According to HSE06, the iron rhodium silicide FeRhSi₂ (P4/mmm) (constrained to the FeCoSi₂ lattice) has a theoretical bandgap energy of 0.00 eV.

At the LDA level, the silver copper chloride AgCuCl₆ (R3̄) (remark: without LO-TO splitting) shows a maximum zone-center phonon frequency (no LO-TO splitting) of 304 cm⁻¹.

According to PBEsol, ordered Cd₀.₁₂₅Zn₀.₈₇₅O (P3m1) has a min. optical phonon freq. at Γ (imag. as negative) of 29.31 cm⁻¹, a lattice thermal conductivity at 300 K, averaged over x, y and z of 14.80 W m⁻¹ K⁻¹, a lattice thermal conductivity perpendicular to the c axis at 300 K of 18.29 W m⁻¹ K⁻¹, a lattice contribution to the c-axis thermal conductivity at 300 K of 7.846 W m⁻¹ K⁻¹ and a directionally averaged lattice thermal conductivity at 300 K without isotope scattering of 15.91 W m⁻¹ K⁻¹.

At the optPBE-vdW level, ScNbCo₄ intermetallic (F4̄3m) shows a min. optical phonon freq. at Γ (imag. as negative) of 60.82 cm⁻¹.